PBEsol+DMFT at 600 K with U = 5.9 eV and a fixed double counting run on orthorhombic Ti₄Cr₂Ge₅ [Ibam, orthorhombic], u: 5.9, double counting: fixed, bands: pbesol, kelvin: 600 finished: smaller of the magnetic-ion shares of the valence and conduction band edge states in DMFT, taken as 0 when no gap exists or a wide band sets it = 0.00 %